First-principles data

Ni2B in I4/mcm, no. 140, Ta_Ni, 1-in-16 replacement | DFT-HSE06 | DOS within ~0.4 eV of EF 0.280 states/eV per atom
Sc3Ru3BP2 in P-62m, no. 189 | DFT-HSE06 | DOS within ~0.2 eV of EF 0.156 states/eV per atom
Y4C5 in Pbam, no. 55, Ge_C (site 3 of 3), 1-in-20 replacement | DFT-r2SCAN | ΔE_sub 1.97 eV
K2CdSn in Cmcm, no. 63, neutral V_Cd, 32-site supercell, all Δμ = 0 relative to the elemental phases | DFT-HSE06 (remark: doubtful: it includes the strain energy of another functional's geometry) | defect formation energy 1.53 eV
ScInGaCrO6 in R3 | PET-OMat-S (machine-learned potential) | G_Hill 78.56 GPa | Young's modulus (Voigt–Reuss–Hill average) 205.1 GPa | c11 297.1 GPa | c12 140.3 GPa | c13 115.8 GPa | c33 251.5 GPa
Zr4Ru5Ga in P4/mmm, no. 123, neutral V_Ru (site 3 of 3), 40 atoms per supercell | DFT-r2SCAN | DOS within ~0.4 eV of EF 0.274 states/eV per atom
CsKS in P4/nmm, (100) surface, 15.1 Å film | HSEsol | valence band maximum below the vacuum level 3.50 eV
Hf2TiPd4As4 in P1, no. 1, Zr_Hf (15-fold site), 1-in-6 replacement | MS0 (remark: doubtful: it includes the strain energy of another functional's geometry) | ΔE_sub -0.35 eV
BaCaPb in P4/nmm, no. 129 | evGW0@r2SCAN | computed E_gap 0.73 eV
AgCuAlGaSe2Te2 in C2 | DFT-PBEsol | computed E_gap 0.39 eV
AgCrO3F in C2/m, no. 12 | rVV10 | bulk modulus B0 23 GPa
Hf9Ta2NbO3 in P-3m1 | SevenNet-l3i5 (machine-learned potential) (remark: doubtful: the cell and its end members may not have kept one structure) | ΔE_mix vs. Pm-3m Hf3NbO and Pm-3m Hf3TaO -4.777 meV per atom
TiNbN2 in P2/m, no. 10, neutral V_Nb (site 1 of 2), 24-site supercell, all Δμ = 0 relative to the elemental phases | PET-MAD-S 1.6 (machine-learned potential) | defect formation energy 0.96 eV
Nb2CSTe in P3m1, no. 156, sheet, thickness of 2 layers | optB88-vdW (remark: doubtful) | workfunction 6.03 eV
HfAuN in R-3m, (11-20) surface, 10.5 Å film | DFT-PBEsol | specific surface energy 1.54 J/m2
LiBaBi in P6_3/mmc, no. 194 | PBEsol+D3(BJ) (remark: doubtful) | electron effective mass 0.31 m_0
MgRuSi4 in Fmmm, no. 69, neutral Si_Ru, 24 atoms per supercell | DFT-r2SCAN | DOS within ~0.4 eV of EF 0.328 states/eV per atom
K2TaNbO6 in I4mm, no. 107 | RPA@r2SCAN (remark: doubtful: it includes the strain energy of another functional's geometry) | formation energy per atom -2.79 eV per atom
Ga4Al2PAs5 in Pm, no. 6, neutral V_Al (site 2 of 2), 24 atoms per supercell | AM05 (remark: doubtful: the moment doesn't fit the electron count, so bands are partly filled on this k-mesh) | net spin magnetisation per cell 0.777 μ_B | maximum site-projected spin moment 0.193 μ_B
La2Cu2O5 in Pbam, no. 55, (100) surface, 10.8 Å slab | DFT-HSE06 (remark: doubtful: it includes the strain energy of another functional's geometry) | specific surface energy 1.41 J/m2
Cd2Hg5Te7 in I-4m2, no. 119, Zn_Hg (site 1 of 3), 1-in-10 replacement | HISS | computed largest energy gap near the Fermi level 0.754 eV | computed HOMO-LUMO energy gap ΔEHL 0.754 eV
AgCuZnGeTe4 in I-4, no. 82, Pb_Ag, 1-in-4 replacement | HISS | DOS within ~0.4 eV of EF 0.183 states/eV per atom
GeSi2C2Sn in P6_3mc, no. 186, Sb_Sn, 1-in-8 replacement | r2SCAN+SOC | DOS within ~0.4 eV of EF 0.161 states/eV per atom
La4InCl5 in P-1, no. 2, neutral Cl_i, 30 atoms per supercell | DFT-PBEsol | DOS within ~0.4 eV of EF 0.513 states/eV per atom
Nb3W9S16Cl2Te6 in Cm, far pair | optB88-vdW | DOS within ~0.4 eV of EF 0.236 states/eV per atom
stannite CuZn2InS4 in I-42m, no. 121, (100) surface, 5.4 Å slab | DFT-r2SCAN | workfunction 5.87 eV
CaY2Ru, (110) film, thickness t ≈ 10 Å (ordered-cell indices) | vdW-DF3-opt1 | workfunction 3.26 eV
Mn2Fe3Pt2Ni3 in P4mm, no. 99 | r2SCAN+rVV10 (remark: not the ground state) | DOS within ~0.2 eV of EF 0.732 states/eV per atom | spin polarisation in the vicinity of the Fermi level -57.77 % | maximum site-projected spin moment 4.068 μ_B
FePd2O6, Pt_Pd in a sheet, 1-in-8 replacement | MS-B86bl (remark: doubtful) | workfunction 6.92 eV
MgAu2Sn in P4/mmm, no. 123, neutral Mg_Sn, 32-site supercell, all Δμ = 0 relative to the elemental phases | r2SCAN+rVV10+SOC (remark: doubtful: it includes the strain energy of another functional's geometry) | defect formation energy -0.93 eV
Rh2Pt7 in P-31m, no. 162, neutral V_Pt (next to 10 Pt and 2 Rh), 27 atoms per supercell | rev-vdW-DF2 | DOS within ~0.4 eV of EF 1.504 states/eV per atom
K2NiF4-type Sr2RuO4, P_O (next to 1 Ru), 1-in-20 replacement | DFT (LDA) (remark: doubtful: it includes the strain energy of another functional's geometry) | ΔE_sub 6.20 eV